Calculated properties

WN (P63mc), +3% shear strain between [0001] and [1-100] by GGA-PBE -> D(E) averaged from about 0.2 eV below to about 0.2 eV above EF 0.690 states/eV per atom, average Fermi velocity 3.789 10⁵ m/s
In3GaSbBi3 (Pmm2), +1% uniaxial strain along [100] by LDA -> D(E) averaged from about 0.2 eV below to about 0.2 eV above EF 0.313 states/eV per atom
WHfO4 (I-4m2), at 5 GPa by GGA-PBE -> D(E) averaged from about 0.2 eV below to about 0.2 eV above EF 0.356 states/eV per atom
CdH2 (Fm-3m) by LDA -> D(E) averaged from about 0.2 eV below to about 0.2 eV above EF 0.273 states/eV per atom, average Fermi velocity 6.920 10⁵ m/s